r2SCAN+U run on Li2Cr2PaO7 [Cm] finished: depth of the other spin channel's band edge below the valence band maximum = 1.69 eV, opposite-spin conduction band edge above the CBM = 1.81 eV
DFT (r2SCAN) run on Y5GeAs4 [I4/m] finished: mean interband ε″ (800–2500 nm) = 14